Simulation summary

non-crystalline In-Ga oxide of metal composition In:Ga = 1:2, Ga atom (bonded to 6 O; 2.57 Å from the defect) at interstitial H (charge -1; as a hydroxyl; nearest metals Ga at 2.5 Å, Ga at 2.6 Å, In at 2.9 Å, In at 3.1 Å and Ga at 3.3 Å) / DFT (r2SCAN) (remark: not checked against measurements; a learned potential made the glass; it may ionize in a larger cell; metals trap two of the electrons, and in HSE06 such forms are almost never as stable as charge +1; without the cell's charged background, about 0.2 eV higher per unit of positive charge; with the core hole its sign may differ) / initial-state Ga 1s core-level shift (CLS) from the mean Ga binding energy in the defect-free film: 0.18 eV / initial-state ΔBE(Ga 1s) vs. the same atom without the defect: 0.23 eV
CH3OH* dissociation to CH2OH* and H* on the Ir(111) surface with 1.9 preadsorbed EtCp ligands per nm², 1.61 nm² cell / r2SCAN+rVV10//rev-vdW-DF2 (remark: the same calculation in rev-vdW-DF2 missed its lab check on clean surfaces' barriers; any barrier to entering the layer is left out) / transition-state energy relative to the gas-phase reactant: 0.01 eV
Si2N2O on Si(001), O atom (bonded to 2 Si at 1.65 to 1.66 Å with an angle of 131°; 0.7 Å from the defect's centre; 3.3 Å into the amorphous Si2N2O from the interface) at an N vacancy (charge 0; spin moment 1 μB; 2.7 Å into the amorphous Si2N2O from the interface) in a stack / HSE06 ΔSCF (remark: atoms' shifts narrowly missed their lab check; one small model of the interface; the mean of any spin-split line; atoms move off their sites) / oxygen 1s binding energy minus its average over the interior of the amorphous Si2N2O lacking the defect: 0.03 eV
gaseous dioxane, name: 1,4-dioxane / G0W0@ωB97X-D3(BJ)//ωB97X-D3(BJ) / EB of occupied level 1 (numbered from the HOMO, degenerate levels grouped): 9.6 eV / EB of occupied level 2 (numbered from the HOMO, degenerate levels grouped): 10.9 eV / EB of occupied level 3 (numbered from the HOMO, degenerate levels grouped): 11.5 eV / EB of occupied level 4 (numbered from the HOMO, degenerate levels grouped): 13.2 eV / EB of occupied level 5 (numbered from the HOMO, degenerate levels grouped): 13.3 eV / EB of occupied level 6 (numbered from the HOMO, degenerate levels grouped): 13.3 eV
F/Ag(111) with 3.5 F atoms nm⁻² adsorbed on the originally clean surface, reaction F(g) → F(surface), 0.86 nm² cell / RPBE//r2SCAN+rVV10 (remark: r2SCAN+rVV10 missed its lab check) / coverage-averaged reaction energy, 0 → this coverage: -3.20 eV
tetragonal titanium aluminide in P4/mmm, free-standing 0.56 nm diameter [100] nanowire, indices of the four-atom cell, 6 atoms per repeat, as Al3Ti3 / RPBE on rescaled r2SCAN geometries (remark: functionals differ widely on its moments) / N(EF): 0.830 states/(eV atom)
hexagonal gallium(III) nitride, complex of a Ga vacancy and a substitutional Mn impurity at the Ga site, charge -3, spin 2, about Cs symmetry, nucleus: Ga with 4 N at 1.92 to 1.96 Å, 3.24 Å from the atom with the most spin, mean of 2 alike / r2SCAN on HSE06 geometries (remark: may be spin-contaminated; the isotropic part lacks core polarization; in a test radical the isotropic part was over 25% off the all-electron value) / isotropic hyperfine parameter a(⁶⁹Ga): 12.6 MHz / Ga-69 dipolar hyperfine constant A_dip (A∥ = A_iso + 2A_dip): 0.61 MHz
WOF3_ad on the Si termination of tetragonal WSi2(112) already bearing O adatoms at an areal density of 12.9 nm⁻², 1.24 nm² cell / r2SCAN+rVV10//rev-vdW-DF2 (remark: the same calculation in rev-vdW-DF2 missed its lab check on clean surfaces; the surface itself rearranges; the layer rearranges into a higher form than its reference, and a lower one may exist; may include a further rebuilding of the surface) / adsorption energy E_ads (negative = bound): -2.87 eV
surface step Hf(NH2)I3* + H* → Hf(NH2)I2* + HI* on the Hf/N-terminated (100) face of HfN / RPBE//rev-vdW-DF2 (remark: freeing the products takes more than this barrier; a reactant or product has no intact minimum) / E_act vs. separately adsorbed reactants: 2.76 eV
bare β-Ga2O3 (010) surface, surface O atom (bonded to Ga, and to Ta of the adsorbate; 1.0 Å above the adsorbate-free surface's top heavy atom) beside reacted TaCl5 (split into Cl4Ta (on Ga and O) and Cl (on Ga)), coverage 0.73 per nm² / r2SCAN ΔSCF on r2SCAN+rVV10 geometries (remark: its lab check passed, but had no case like this; the surface is metastable, as it has a lower form; other products may be lower) / BE(O 1s) relative to E_vac of the surface prior to adsorption (single-line experimental calibration): 537.26 eV / binding energy offset of the oxygen 1s photoemission peak from the substrate's own peak: 0.92 eV / O 1s initial-state shift vs. the substrate line: 1.19 eV / final-state contribution to the O 1s core-level shift relative to the substrate peak: -0.27 eV
Ge DB (Si3≡Ge•) near the relaxed-Si0.75Ge0.25(001)/SiO2 interface, 0.5 Å into the Si0.75Ge0.25 from interface 2, total charge 0, reaction: Ge• + H2O → Ge-OH + H / LC-ωPBE (remark: one path at one site in one model; the released atom ends up bonded, not free; an end point may not be fully relaxed; not checked against measurements) / reverse energy barrier: 0.91 eV
Al(C2H5)* + H* → Al* + C2H6* on Al/Ru-terminated RuAl(110) / RPBE//rev-vdW-DF2 (remark: this method puts whole depositions too far uphill) / reaction energy E_rxn, non-interacting separate adsorbates: 0.57 eV
third transition state in the aqueous cleavage of the B-O bond of B(OH)2-OSi(OH)3 (a cluster model of borosilicate glass) by acid hydrolysis with H3O⁺, 2 further explicit waters, etchant at 1 mol/L, associative path; at this point: B-O breaks and H transfer / B3LYP-D4/C-PCM / interatomic distance r(B-O) for the bond to the departing group: 1.702 angstrom / magnitude of the unstable-mode frequency: 366 1/cm
Cl-precovered Ru(0001) (5.9 Cl per nm²) with adsorbed N2H4, 1.02 nm² cell / optB88-vdW//rev-vdW-DF2 (remark: the same calculation in rev-vdW-DF2 missed its lab check on clean surfaces) / adsorption energy E_ads (negative = bound): -1.90 eV / change in adsorption energy relative to the clean surface (positive = weaker binding): -0.23 eV
BaF2(111) surface, reaction BaCl* + F* + HCl(g) → BaCl2* + HF(g) at a top Ba atom (originally bonded to 7 F), 1.48 nm² cell / ωB97M-V//r2SCAN+rVV10 (remark: not checked against measurements) / ΔE_rxn for the ligand-uptake step: -0.23 eV
h-BN in P63/mmc, B on N's site next to N on B's site, at the measured lattice, charge +1, spin 1/2, about Cs symmetry, nucleus: B with 3 N at 1.39 to 1.55 Å, 2.45 Å from the atom with the most spin / r2SCAN on HSE06 geometries (remark: in a test radical the isotropic part was over 25% off the all-electron value) / isotropic ¹¹B hyperfine coupling constant: -10.6 MHz / axial part b of the boron-11 hyperfine tensor (where A∥ = a + 2b): -1.19 MHz